When V_Si near the SiO$_2$/4H-SiC(11$\bar{2}$0) interface (5.3 Å past interface 1 into 4H-SiC, position bonded to 4 carbon atoms) is calculated with HSE (remark: one site in one model; one charge is only metastable; this method missed its lab check), the optical transition level for charge -3 → -4 above E$_V$ of 4H-SiC is 3.70 eV, the lattice relaxation energy following the vertical -3 → -4 transition is 0.41 eV, the optical transition level for charge -4 → -3 above E$_V$ of 4H-SiC is 2.91 eV, the lattice relaxation energy following the vertical -4 → -3 transition is 0.39 eV and the offset ΔQ of the potential energy minima in the configuration coordinate diagram, -3/-4 is 0.8 amu^½ Å.